{"compound": "near-interface oxygen vacancy in a-La₂O₃/a-SiO₂", "system": "1.5 Å into the amorphous La2O3 from interface 2, at a site bonded to 4 La", "method": "HSE06", "remark": "one site in one model; this method missed its lab check", "isotropic La-139 hyperfine coupling of the atom with the most spin (charge state +1) [MHz]": 581.4}